Simulation summary

| Compound | Space group | System | Theory | Result |
|---|---|---|---|---|
| perovskite BaZrS3 | Pnma | - | AMSET without the carriers' screening of phonons (r2SCAN's bands fitted to HSE06's, with spin-orbit coupling) | AMSET electron drift mobility at T = 600 K 15 cm² V⁻¹ s⁻¹; maximum n-type power factor at 600 K (AMSET) 16.6 μW/(cm K²); AMSET-predicted Seebeck coefficient α at 600 K for 10¹⁹ cm⁻³ electron doping -412 uV/K; maximum figure of merit zT under electron doping at 600 K using an assumed lattice thermal conductivity 0.59; μ_e (AMSET, 600 K, second-best axis) 12 cm² V⁻¹ s⁻¹; inverse electron lifetime due to polar phonons in the impurity-free crystal at 600 K 282.5 per ps |
| monoclinic BiSbTe4 | Cm | temperature: 600, bands: hse06, carriers: electrons, doping: 19 | AMSET without the carriers' screening of phonons (r2SCAN's bands fitted to HSE06's, with spin-orbit coupling) | AMSET electron drift mobility at T = 600 K 97 cm² V⁻¹ s⁻¹; μ_e (AMSET, 600 K, second-best axis) 87 cm² V⁻¹ s⁻¹; relative contribution of polar optical phonons to electron scattering in the pure crystal at 600 K 92 %; inverse electron lifetime due to polar phonons in the impurity-free crystal at 600 K 69.2 per ps; electron mobility at n = 10¹⁹ cm⁻³ and 600 K (AMSET) 84 cm² V⁻¹ s⁻¹; n-type electrical conductivity from AMSET at a carrier density of 10¹⁹ cm⁻³ and T = 600 K 137 S/cm |
| KTlIn2TeSe3 | C2 | temperature: 600, bands: hse06, carriers: electrons, doping: 19 | AMSET without the carriers' screening of phonons (r2SCAN's bands fitted to HSE06's, with spin-orbit coupling) | AMSET electron drift mobility at T = 600 K 11 cm² V⁻¹ s⁻¹; μ_e (AMSET, 600 K, second-best axis) 8 cm² V⁻¹ s⁻¹; relative contribution of polar optical phonons to electron scattering in the pure crystal at 600 K 97 %; inverse electron lifetime due to polar phonons in the impurity-free crystal at 600 K 339.3 per ps; electron mobility at n = 10¹⁹ cm⁻³ and 600 K (AMSET) 11 cm² V⁻¹ s⁻¹; n-type electrical conductivity from AMSET at a carrier density of 10¹⁹ cm⁻³ and T = 600 K 18 S/cm |
| TlBiSe2 | R-3m | temperature: 600, bands: hse06, carriers: electrons, doping: 19 | AMSET without the carriers' screening of phonons (r2SCAN's bands fitted to HSE06's, with spin-orbit coupling) | AMSET electron drift mobility at T = 600 K 92 cm² V⁻¹ s⁻¹; μ_e (AMSET, 600 K, second-best axis) 101 cm² V⁻¹ s⁻¹; relative contribution of polar optical phonons to electron scattering in the pure crystal at 600 K 97 %; inverse electron lifetime due to polar phonons in the impurity-free crystal at 600 K 103.7 per ps; electron mobility at n = 10¹⁹ cm⁻³ and 600 K (AMSET) 85 cm² V⁻¹ s⁻¹; n-type electrical conductivity from AMSET at a carrier density of 10¹⁹ cm⁻³ and T = 600 K 138 S/cm |